Calculated properties

Ru deposition on an Ru(0001) substrate by thermal ALD with sequential exposures to RuH$_2$(PF$_3$)$_4$ and then O$_2$, doses: 10 Pa for 2 s then 100 Pa for 10 s, with 5 s purges
functional: a mean-field microkinetic model on optB88-vdW//rev-vdW-DF2 (worse than guessing on published processes)
remark: this model missed its lab check; no growth of Ru, with solid RuO2 favoured; that may be false, as this functional puts deposition too far uphill
net Ru GPC at 300 °C: 0.00 atoms/nm²
net Ru GPC at 400 °C: 0.00 atoms/nm²